First-principles data

O_ads on Rh(111) (O2 dose 30 L, dosing temperature 600 K); kinetic Monte Carlo on BEEF-vdW (Quantum ESPRESSO); O adatom coverage 0.46 ML
(10-12) GB in ruthenium missing its loosely packed atom; r2SCAN (our DFT code, on a learned potential's structure, mesh ang: 32); GB segregation energy E_seg per defect -0.416 eV; grain boundary energy 3.30 J/m^2
B for Si in plane 5 (site 1, with 4 Si as neighbours) at a contact of amorphous Ti0.50Si0.50 on Si, sample 17; r2SCAN (VASP, relaxed); segregation energy with respect to a bulk site -0.435 eV; Φ_Bn shift 0.908 eV; volume increase due to the dopant -13.9 Å3
Ge hopping along Si¹⁺-Ge(for Si²⁺)-O at a Si(110)/SiO2 interface, model D (entry 71: Si-Si 2.49 Å, Si-O-Si 163°) at +2.0% strain; PET-MAD (a learned potential); formation energy referenced to the atom in crystalline Si 2.79 eV; reaction energy ΔE for the diffusion step -0.476 eV
sample 4 of Si0.5Ge0.5 contacted by amorphous Ti0.50(Si,Ge)0.50 with the Si atom at site 1 of plane 4 (adjacent to 1 Ge and 3 Si) replaced by Ga; r2SCAN (VASP, relaxed); segregation energy with respect to a bulk site -0.342 eV; Φ_Bn shift 0.517 eV; volume increase due to the dopant 0.0889 Å3
B hopping along Si²⁺-O-Si⁴⁺ at a Si(001)/SiO2 interface, model A (across 27: Si-O-Si 161°) at -2.0% strain with charge +1; r2SCAN (CP2K, on a learned potential's structure); formation energy referenced to the atom in crystalline Si and the host in the same charge state 2.57 eV; hopping barrier 0.923 eV
+2% strained Pd/Pd/Nb(110) slab with adsorbed O atoms; PET-MAD (a learned potential); E_ads(O) at 1/4 ML -2.47 eV; E_ads(O) from 1/4 to 1/2 ML -1.87 eV; differential O chemisorption energy (1/2 → 1 ML) -0.94 eV; perpendicular O vibrational frequency at 1/4 ML 328 1/cm
CF2 elimination from (H3C)3Si–CF3; ωB97M-V (PySCF, def2-TZVPD); activation energy barrier 1.636 eV; reaction energy 0.766 eV
Σ3 (112) twin boundary in molybdenum with sulfur replacing one host atom at the spacious site and oxygen replacing one at the crowded site per 2 boundary unit cells; LDA (SIESTA, on a learned potential's structure, single-ζ); RA 1.184 fΩ m²
Ge hopping along Ge(for Si⁰)-C(for Si¹⁺)-NH(for O) at a Si(110)/SiO2 interface, model A (entry 46: Si-Si 2.36 Å, Si-O-Si 146°) at +1.4% strain; PET-MAD (a learned potential); reaction energy ΔE for the diffusion step -1.15 eV; hopping barrier 1.02 eV
C-doped Ru (10-14) GB (interstitial site 1); r2SCAN; GB segregation energy E_seg per defect -1.66 eV; grain boundary energy 0.872 J/m^2; excess volume V_ex 0.385 Å; RA 0.6754 fΩ m²
As-doped a-Ti0.50Si0.50/Si contact (sample 11, dopant on Si site 1 in plane 5, with 4 Si neighbors); r2SCAN (VASP, relaxed, k points: 4); segregation energy with respect to a bulk site -0.265 eV; Φ_Bn shift -0.520 eV; volume increase due to the dopant 1.23 Å3